We ran PBEsol on In4AlN2As3 [R3m] and found that its density of states N(E) averaged over approximately E$_{F}$ ± 0.2 eV is 0.144 states/eV per atom.